formula & space group & method & spectral width of the hyperbolic regime [eV] & avg. Im ε$_{inter}$ for λ from 800 to 2500 nm \\
\hline
orthorhombic Bi3 Ni1 Sr1 & Pmn2$_1$, orthorhombic & r²SCAN+rVV10 & 0.00 & 39 \\
orthorhombic Ca1 Cu2 Zn5 & Immm, orthorhombic & r²SCAN & 0.00 & 52 \\
monoclinic Pd2 Sn1 Y1 & P2$_1$/m, monoclinic & r²SCAN & 0.00 & 27 \\
SrMg2Cu2 & C2/m & r²SCAN & 0.00 & 38 \\